First-principles data

Task: estimate the DD-PBE0 on HSE06 geometries result for the La_{Zr}-Y_{Zr} associate in monoclinic zirconium oxide (charge -1, spin 1/2, about C1 symmetry, nucleus: Zr with 7 O at 2.02 to 2.37 Å, 2.08 Å from the atom with the most spin) (remark: this charge is never the stable one; the isotropic part is numerically unsure by about 3 MHz; the isotropic part lacks core polarization).
Answer: isotropic ⁹¹Zr hyperfine coupling a 14.7 MHz